Within r²SCAN, epsilon-Au3In (applied [010]–[100] shear of +0.75%) is found to have a mean distance to the nearest neighbour of 2.908 Å, a shortest distance from In to its first shell of neighbours of 2.904 Å and a longest distance from In to its first shell of neighbours of 3.036 Å.
Within r²SCAN, tetragonal Au4 Ga3 Sb1 in I4/mmm (lattice parameters set to Au4Sn3Sb values) is found to have a mean distance to the nearest neighbour of 2.787 Å and a mean distance from the Ga site to its 6 nearest neighbours of 2.832 Å.
Within PBEsol, TaNi7 in Fm-3m (on the lattice of CrNi7) is found to have a mean distance to the nearest neighbour of 2.463 Å and a mean distance from the Ta site to its 12 nearest neighbours of 2.463 Å.
Within r²SCAN, rhombohedral Al2 B3 Zr5 in R-3m (lattice parameters set to Zr5Al2C3 values) is found to have a mean distance to the nearest neighbour of 2.468 Å and a mean distance from the B site to its 6 nearest neighbours of 2.359 Å.
Within r2SCAN+D3(BJ), monoclinic ordered Hf0.5Ti0.5S0.5Se1.5 in Pm (applied [010]–[100] shear of +1.5%) is found to have a mean distance to the nearest neighbour of 2.518 Å, a shortest distance from Se to its first shell of neighbours of 2.560 Å and a longest distance from Se to its first shell of neighbours of 2.652 Å.
trigonal Ge2 Si7 Sn3 in P3m1 (+2% biaxial strain in (11-20), no Poisson relaxation) was studied in r²SCAN, where its mean distance to the nearest neighbour equals 2.463 Å, its shortest distance from Si to its first shell of neighbours equals 2.374 Å and its longest distance from Si to its first shell of neighbours equals 2.650 Å.
Au3TeO3F3 in R3 (on the lattice of Ag3TeO3F3) was studied in r²SCAN, where its mean distance to the nearest neighbour equals 2.028 Å and its mean distance from the Au site to its first shell of neighbours equals 2.469 Å.
rhombohedral Nb1 Zn4 in R-3m (lattice parameters set to NbAu4 values) was studied in r²SCAN, where its mean distance to the nearest neighbour equals 2.897 Å and its mean distance from the Zn site to its 12 nearest neighbours equals 2.914 Å.